Simulation summary

Calculations on NiRh3Ga (space group Cmcm, no. 63) with DFT (r2SCAN) yield a spontaneous magnetization of 0.22 T and a spin polarization at EF of 2 %.
Calculations on Rb3CeF6 (space group P21/c, no. 14) with r2SCAN+U yield a spontaneous magnetization of 0.053 T.
With DFT (r2SCAN), we obtain for NaZr2F8 (space group C2/m, no. 12) a spontaneous magnetization of 0.089 T and a spin polarization at EF of 100 %.
With r2SCAN+rVV10, we obtain for Hg2UCl5 (space group I4/mmm, no. 139) a spontaneous magnetization of 0.075 T and a spin polarization at EF of 79 %.
Calculations on FeCoSi (space group P-62m) with DFT (r2SCAN) yield a spontaneous magnetization of 1.06 T and a spin polarization at EF of -48 %.
With r2SCAN+U, we obtain for CuMgCoF6 (space group C2/c, no. 15) a spontaneous magnetization of 0.23 T.
With DFT (r2SCAN), we obtain for Zr6NiZn2 (space group P-62m, no. 189) a spontaneous magnetization of 0.084 T and a spin polarization at EF of 12 %.
With DFT (r2SCAN), we obtain for FeCo14Ge (space group P4/mmm, no. 123) a spontaneous magnetization of 1.83 T and a spin polarization at EF of -60 %.
With DFT (r2SCAN), we obtain for Zr4Co3Ru (space group Pmmm, no. 47) a spontaneous magnetization of 0.27 T and a spin polarization at EF of 58 %.
Calculations on ScNiRu2B (space group P4/mmm, no. 123) with DFT (r2SCAN) yield a spontaneous magnetization of 0.044 T and a spin polarization at EF of 34 %.
Calculations on Ti6Be23 (space group Fm-3m) with DFT (r2SCAN) yield a spontaneous magnetization of 0.11 T and a spin polarization at EF of 43 %.
With r2SCAN+rVV10, we obtain for K3La3US8 (space group R-3m, no. 166) a spontaneous magnetization of 0.052 T.
With DFT (r2SCAN), we obtain for CrMnFe2 (space group F-43m, no. 216) a spontaneous magnetization of 1.17 T and a spin polarization at EF of 80 %.
Calculations on Y8CuZn2 (space group C2/m, no. 12) with DFT (r2SCAN) yield a spontaneous magnetization of 0.029 T and a spin polarization at EF of -1 %.
Calculations on Eu2YbSbO6 (space group P21/c) with DFT (r2SCAN) yield a spontaneous magnetization of 1.10 T.
With r2SCAN+rVV10, we obtain for NaTl4Np3S8 (space group R-3m, no. 166) a spontaneous magnetization of 0.28 T and a spin polarization at EF of 100 %.
Calculations on MnFe2Rh9 (space group P4/mmm, no. 123) with DFT (r2SCAN) yield a spontaneous magnetization of 0.35 T and a spin polarization at EF of -19 %.
With r2SCAN+U, we obtain for Ce3ZrO7 (space group Cmcm, no. 63) a spontaneous magnetization of 0.14 T and a spin polarization at EF of 100 %.
With DFT (r2SCAN), we obtain for VFe4Zn (space group F-43m, no. 216) a spontaneous magnetization of 1.07 T and a spin polarization at EF of 9 %.
Calculations on Sr3Fe2TiO9 (space group P-3m1, no. 164) with r2SCAN+U yield a spontaneous magnetization of 0.54 T and a spin polarization at EF of 59 %.
Calculations on GdFe4Al8 (space group I4/mmm, no. 139) with DFT (r2SCAN) yield a spontaneous magnetization of 0.001 T and a spin polarization at EF of 43 %.
With DFT (r2SCAN), we obtain for NpH3 (space group Cmc21, no. 36) a spontaneous magnetization of 0.38 T.
With r2SCAN+rVV10, we obtain for Rb4Ce3US8 (space group R-3m, no. 166) a spontaneous magnetization of 0.15 T.
With r2SCAN+U, we obtain for CrTi6O12 (space group P-1, no. 2) a spontaneous magnetization of 0.36 T.
With DFT (r2SCAN), we obtain for TaFeNiRh (space group Pmmm, no. 47) a spontaneous magnetization of 0.41 T and a spin polarization at EF of -88 %.
With DFT (r2SCAN), we obtain for Y3CrSe6 (space group Pnnm, no. 58) a spontaneous magnetization of 0.15 T.
Calculations on GdPt2Si (space group Pnma, no. 62) with DFT (r2SCAN) yield a spontaneous magnetization of 1.18 T and a spin polarization at EF of 19 %.
Calculations on Co3AuAl4 (space group P4/mmm, no. 123) with DFT (r2SCAN) yield a spontaneous magnetization of 0.29 T and a spin polarization at EF of 31 %.
Calculations on Pd8Se (space group P-62m) with DFT (r2SCAN) yield a spontaneous magnetization of 0.098 T and a spin polarization at EF of -42 %.
With r2SCAN+rVV10, we obtain for RbLiPu2Br8 (space group P2/m) a spontaneous magnetization of 0.28 T.
Calculations on AuCrI4 (space group C2/c) with r2SCAN+U+rVV10 yield a spontaneous magnetization of 0.15 T.
Calculations on CsRbNpCl6 (space group P-31c) with r2SCAN+rVV10 yield a spontaneous magnetization of 0.11 T.